At the G0W0 with the Bethe-Salpeter equation (from r²SCAN) level, lithium niobite (LiNbO2) shows a calculated E_g^opt (G0W0+BSE) of 2.33 eV, an energy of the lowest-lying direct excitonic state at the G₀W₀+BSE level of 2.33 eV and a calculated E_b of the optical-gap exciton of 0.17 eV.
At the HSE level, Sr2Zn3As2O2 (I4/mmm, no. 139) shows a calculated E_gap of 1.5 eV.
According to r²SCAN, B1 scandium monoantimonide has a modulus of rigidity of 41 GPa and a Young's modulus E of 103 GPa.
According to r²SCAN, SrCaAl4O8 (Imm2, no. 44) has an enthalpy of formation of -3.3 eV/atom.
According to HSE, mcbirneyite (copper(II) orthovanadate) has a calculated E_g (direct) of 3.27 eV.
According to r²SCAN, MnFePd6 (P4/mmm, no. 123) has an enthalpy of formation of -0.3 eV/atom.
According to r²SCAN, BaSiO3 (barium metasilicate) (P212121, no. 19) has an enthalpy of formation of -3.2 eV/atom. Experiment gives it a formation enthalpy of -1618 kJ/mol (298 K).
According to PBEsol+DMFT at 300 K, Ba2CoGe2O7 (C2/c, no. 15) (double counting: following, bands: pbesol, kelvin: 300) has a DMFT magnetic-ion character of the band-edge states (lesser of the two edge values, 0 if there is no gap or a broad band defines it) of 2 %.
According to r²SCAN, La3Mg4Rh4 (Immm, no. 71) has a modulus of rigidity of 23 GPa and a Young's modulus E of 62 GPa.
At the r²SCAN level, Ti2GaC MAX phase shows a modulus of rigidity of 119.2 GPa and a Young's modulus E of 283 GPa.
According to r²SCAN+rVV10, RbCdGeAs2 (P-1) has a K_0 of 29 GPa.
According to r²SCAN+U, the (101) SrLaFeO4 surface (I4mm, no. 107) has a specific surface energy of 1.2 J/m².
At the r²SCAN+rVV10 level, Be2PN3 (Cmc21, no. 36) shows a calculated E_gap of 5.5 eV.
According to r²SCAN, the (001) tetragonal spinel Cu2GeO4 surface has a specific surface energy of 1.2 J/m².
According to r²SCAN, ordered Mg0.8Zn0.2O (C2/m, no. 12) has a net spin moment of 0.0 Bohr magnetons per atom.
At the r²SCAN level, Mn6FeCo (P4/mmm, no. 123) shows a modulus of rigidity of 78 GPa and a Young's modulus E of 191 GPa.
According to HSE, CaSn4Te5 (R-3m, no. 166) has a calculated E_g (direct) of 0.57 eV.
According to r²SCAN, NiRhGe2 (Pmc21, no. 26) has a calculated E_gap of 0.0 eV.
According to r²SCAN, Hf3SiO8 (I-42m) has an enthalpy of formation of -3.6 eV/atom.
At the r²SCAN level, the (111) Mn2CoB2 surface (Cmmm, no. 65) shows a specific surface energy of 2.5 J/m².
According to r²SCAN, Ni2PtAl3 (P4/mmm, no. 123) has a calculated E_gap of 0.0 eV.
At the r²SCAN level, Fe8Ge (I4/mmm, no. 139) shows a net spin moment of 2.4 Bohr magnetons per atom.
At the HSE level, 1T-PtS2 (P-3m1) shows a calculated E_gap of 1.2 eV. As measured, it has a band gap of 0.95 eV.
At the r²SCAN level, Mn3Al (I4/mmm, no. 139) shows a highest magnetic moment on any atom of 3.61 μ_B, a saturation magnetisation μ_0M_s of 0.44 T and an absolute value of the spin polarization at E_F of 79 %.